First-principles data

r2SCAN+SOC predicts that Te on the S site (Te_S) (site 2 of 4) in a sheet of TaMo3S4Se4 (1 in 12) (remark: doubtful: it includes the strain energy of another functional's geometry) has a substitution energy E_sub of 1.18 eV.
r²SCAN gives Ga on the Si site (Ga_Si) in Zr3C2Si (space group P6_3/mmc) (1 in 8) a density of states N(E) averaged over approximately EF ± 0.4 eV of 0.267 states/eV per atom.
DFT-LDA gives a neutral vacant P site (Va_P) in BPSe4 (space group I-4) (30-atom cell, from the pure elements) (remark: doubtful: it includes the strain energy of another functional's geometry) a defect formation energy of 2.62 eV.
HSE predicts that a (010) slab of CoCu5Al4 (space group C2/m) (4.0 Å film) has a theoretical band gap of 0.00 eV.
HSE gives Ti substituting for In (6-fold site) in Pd2In3 (space group P-3m1) (1 in 18) a density of states N(E) averaged over approximately EF ± 0.4 eV of 0.292 states/eV per atom.
WC gives neutral antisite As on the P sublattice (As_P) (site 3 of 3) in Ga6AlP3As4 (space group Imm2) (28-atom cell, from the pure elements) (remark: doubtful: it includes the strain energy of another functional's geometry) a defect formation energy of 0.19 eV.
r2SCAN+D4 predicts that indium tribromide (InBr3) (space group C2/m) has a theoretical band gap of 3.18 eV.
r²SCAN gives FePt3 (space group I4/mmm) an a-axis length of 3.899 Å and a lattice constant c of 7.753 Å.